DFT results

monoclinic Pr3RuSi3 (C2/m, No. 12)
functional: r2SCAN
calculated density: 6.31 g/cm³
energy above the convex hull of competing phases: 19 meV/atom
electronic density of states at the Fermi level N(E_F): 0.38 per eV per atom

orthorhombic BaIr2Ga2 (Fddd, No. 70)
functional: r2SCAN
calculated density: 10.17 g/cm³
energy above the convex hull of competing phases: -70 meV/atom
atomization energy per atom: 5.04 eV per atom
electronic density of states at the Fermi level N(E_F): 0.05 per eV per atom